At the scalar-relativistic r2SCAN level, an isolated pair of neutral Na and Ti atoms (lowest electronic state found, positive if the Ti end is positive) shows a dipole moment (2.6 Å apart) of -1.23 D.

According to scalar-relativistic r2SCAN, an isolated neutral Y–Au atom pair (lowest state identified, negative values mean the gold end is negative) has a dipole moment (0.8 Å apart) of -5.67 D, a dipole moment (0.9 Å apart) of -5.58 D, a dipole moment (1 Å apart) of -5.89 D, a dipole moment (1.1 Å apart) of -6.31 D, a dipole moment (1.2 Å apart) of -6.70 D and a dipole moment (1.3 Å apart) of -7.00 D.

At the ωB97M-V without VV10//ωB97X-D3(BJ) level, gaseous Ni(allyl) (name: (allyl)nickel) shows a dipole moment of 2.25 D.

At the ωB97M-V without VV10//ωB97X-D3(BJ) level, gaseous HfHCl2 (name: dichlorohydridohafnium) shows a dipole moment of 0.16 D.

At the scalar-relativistic r2SCAN level, an isolated neutral K–Cd atom pair (lowest state identified, negative values mean the cadmium end is negative) shows a dipole moment (0.25 Å apart) of 1.35 D, a dipole moment (0.3 Å apart) of 0.72 D, a dipole moment (0.35 Å apart) of -2.36 D, a dipole moment (0.4 Å apart) of -4.25 D, a dipole moment (0.45 Å apart) of -3.96 D and a dipole moment (0.5 Å apart) of -3.18 D.

According to PBE0-D3(BJ), gaseous Hf(SiMe3)4 has a dipole moment of 0.15 D, a HOMO energy of -5.94 eV, a calculated HOMO-LUMO gap of 3.91 eV, a zero-point energy of 1160.4 kJ/mol, a standard entropy at 298 K of 907 J/(mol K) and a harmonic wavenumber of the strongest infrared band of 851 cm-1.

At the scalar-relativistic r2SCAN level, an isolated pair of neutral S and K atoms (lowest electronic state found, positive if the K end is positive) shows a dipole moment (0.15 Å apart) of -0.38 D, a dipole moment (0.2 Å apart) of 0.35 D, a dipole moment (0.25 Å apart) of 1.60 D, a dipole moment (0.3 Å apart) of 2.19 D, a dipole moment (0.35 Å apart) of -2.44 D and a dipole moment (0.4 Å apart) of 3.64 D.

At the PBE0-D3(BJ) level, gaseous Hf(NiPr2)4 shows a dipole moment of 0.41 D, a HOMO energy of -5.46 eV, a calculated HOMO-LUMO gap of 5.24 eV, a zero-point energy of 2049.7 kJ/mol, a standard entropy at 298 K of 951 J/(mol K) and a harmonic wavenumber of the strongest infrared band of 3055 cm-1.

According to PBE0-D3(BJ), gaseous Ti(MeCp)I3 has a dipole moment of 4.58 D, a HOMO energy of -6.99 eV, a calculated HOMO-LUMO gap of 3.92 eV, a zero-point energy of 303.5 kJ/mol, a standard entropy at 298 K of 491 J/(mol K) and a harmonic wavenumber of the strongest infrared band of 851 cm-1.

According to scalar-relativistic r2SCAN, an isolated pair of neutral Sc and Sn atoms (lowest electronic state found, positive if the Sn end is positive) has a dipole moment (1.2 Å apart) of -6.80 D, a dipole moment (1.3 Å apart) of -6.55 D, a dipole moment (1.4 Å apart) of -6.28 D, a dipole moment (1.5 Å apart) of -2.52 D, a dipole moment (1.6 Å apart) of -2.27 D and a dipole moment (1.8 Å apart) of -2.22 D.

At the scalar-relativistic r2SCAN level, an isolated neutral Si–Ga atom pair (lowest state identified, negative values mean the gallium end is negative) shows a dipole moment (0.2 Å apart) of -0.15 D, a dipole moment (0.25 Å apart) of -0.32 D, a dipole moment (0.3 Å apart) of 0.85 D, a dipole moment (0.35 Å apart) of -2.10 D, a dipole moment (0.4 Å apart) of -0.22 D and a dipole moment (0.45 Å apart) of -0.03 D.

According to ωB97M-V without VV10//ωB97X-D3(BJ), gaseous P(O)H2 (name: dihydridooxophosphorus) has a dipole moment of 2.99 D.

According to ωB97M-V without VV10//ωB97X-D3(BJ), gaseous NbMe3 (name: trimethylniobium) has a dipole moment of 0.39 D.

At the PBE0-D3(BJ) level, gaseous BMe3(OMe2) shows a dipole moment of 3.61 D, a HOMO energy of -7.55 eV, a calculated HOMO-LUMO gap of 7.22 eV, a zero-point energy of 518.0 kJ/mol, a standard entropy at 298 K of 412 J/(mol K) and a harmonic wavenumber of the strongest infrared band of 914 cm-1.

At the ωB97M-V without VV10//ωB97X-D3(BJ) level, gaseous ZnH(NEtMe) (name: (ethylmethylamido)hydridozinc) shows a dipole moment of 0.48 D.

At the rev-vdW-DF2 level, gaseous Ti(C4H9Se)2(C5H5)2 (C4H9Se has SMILES CC(C)(C)[Se-]) (from the crystal with space group C2/c, 2 formula units per primitive cell, an ordered model of a disordered crystal) shows a dipole moment of 1.77 D, a lowest harmonic wavenumber of 35 cm-1, a mean Ti-Se bond length of 2.545 Å and a mean Ti-C bond length of 2.399 Å.

According to PBE0-D3(BJ), gaseous Mg(nPr)Cl has a dipole moment of 2.70 D, a HOMO energy of -6.98 eV, a calculated HOMO-LUMO gap of 5.94 eV, a zero-point energy of 245.4 kJ/mol, a standard entropy at 298 K of 364 J/(mol K) and a harmonic wavenumber of the strongest infrared band of 3081 cm-1.

At the PBE0-D3(BJ) level, gaseous W(NtBu)2Br2 shows a dipole moment of 3.63 D, a HOMO energy of -7.08 eV, a calculated HOMO-LUMO gap of 4.99 eV, a zero-point energy of 670.9 kJ/mol, a standard entropy at 298 K of 586 J/(mol K) and a harmonic wavenumber of the strongest infrared band of 1302 cm-1.

At the rev-vdW-DF2 level, gaseous Ir(C7H5O2)(CO)2 (C7H5O2 has SMILES O=c1cccccc1[O-]) (from the crystal with space group P21/c, 4 formula units per primitive cell, hypothetical packing copied from the Rh analogue) shows a dipole moment of 7.01 D, a mean Ir-C bond length of 1.845 Å and a mean Ir-O bond length of 2.042 Å.

At the PBE0-D3(BJ) level, gaseous [SrMe2]2 shows a dipole moment of 10.16 D, a HOMO energy of -4.50 eV, a calculated HOMO-LUMO gap of 2.91 eV, a zero-point energy of 343.3 kJ/mol, a standard entropy at 298 K of 529 J/(mol K) and a harmonic wavenumber of the strongest infrared band of 333 cm-1.

At the ωB97M-V without VV10//ωB97X-D3(BJ) level, gaseous SiH3(SH) (name: (sulfanyl)silane) shows a dipole moment of 0.97 D.

At the ωB97M-V without VV10//ωB97X-D3(BJ) level, gaseous c-C3H6 (name: cyclopropane) shows a dipole moment of 0.00 D and a mean static electronic polarizability of 5.42 Å³.

According to scalar-relativistic r2SCAN, an isolated neutral He–Cs atom pair (lowest state identified, negative values mean the cesium end is negative) has a dipole moment (0.35 Å apart) of 1.76 D, a dipole moment (0.4 Å apart) of 2.23 D, a dipole moment (0.45 Å apart) of 2.45 D, a dipole moment (0.5 Å apart) of 1.47 D, a dipole moment (0.6 Å apart) of -0.90 D and a dipole moment (0.7 Å apart) of 0.28 D.

At the PBE0-D3(BJ) level, gaseous MoF2(OH)3 shows a dipole moment of 1.27 D, a HOMO energy of -7.17 eV, a calculated HOMO-LUMO gap of 3.82 eV, a zero-point energy of 123.5 kJ/mol, a standard entropy at 298 K of 377 J/(mol K) and a harmonic wavenumber of the strongest infrared band of 714 cm-1.